orthorhombic TiNiSi was studied in r2SCAN+rVV10, where its density of states within about 0.4 eV of the Fermi energy equals 0.467 states/eV per atom.
Au1 Ba1 Sn1 (Pnma) was studied in PBEsol, where its density of states within about 0.4 eV of the Fermi energy equals 0.577 states/eV per atom.
Au2In3 (P-3m1) was studied in optB88-vdW, where its density of states within about 0.4 eV of the Fermi energy equals 0.364 states/eV per atom.
Within PBEsol, Ta4W2TiAl (P4/mmm) (1 + 1 superlattice) is found to have a density of states within about 0.4 eV of the Fermi energy of 0.887 states/eV per atom, an arithmetic mean of the Voigt and Reuss shear moduli of 72.06 GPa, a Hill-averaged Young's modulus of 192.9 GPa, a stiffness matrix element C11 of 295.3 GPa, a stiffness matrix element C12 of 168.9 GPa and a stiffness matrix element C13 of 148.9 GPa.
Within MS0, LaYIr2As2 (Pmm2) (2 + 2 superlattice) is found to have a density of states within about 0.4 eV of the Fermi energy of 0.573 states/eV per atom.
Within r2SCAN+D3(BJ), NbVSe4 (R3m) (1 + 1 superlattice) is found to have a density of states within about 0.4 eV of the Fermi energy of 0.422 states/eV per atom, a spin polarisation near the Fermi level of 16.51 % and a largest atomic spin magnetic moment of 1.265 μ_B.
Within MVS, MnCo2Ga4 (P4/mmm) is found to have a density of states within about 0.4 eV of the Fermi energy of 0.531 states/eV per atom, a spin polarisation near the Fermi level of 1.60 % and a largest atomic spin magnetic moment of 3.140 μ_B.
Within LDA, beta-tin (I41/amd) is found to have a density of states within about 0.4 eV of the Fermi energy of 0.444 states/eV per atom.
BaCo3Pb2 (P6/mmm) was studied in OFR2, where its density of states within about 0.4 eV of the Fermi energy equals 1.281 states/eV per atom.
Within PBEsol, Cd1 Cu1 Ni1 Y1 (R3m) is found to have a density of states within about 0.4 eV of the Fermi energy of 0.607 states/eV per atom.
Within WC, ordered TaZrInAl0.5Ga0.5 (P4mm) ((2+2) SL) (remark: doubtful: differences from other cells or methods may come from unequal k-meshes, smearings or other settings) is found to have a density of states within about 0.4 eV of the Fermi energy of 0.475 states/eV per atom.
Within PBEsol, Ni3 Ta2 (P4/nmm) is found to have a density of states within about 0.4 eV of the Fermi energy of 0.526 states/eV per atom.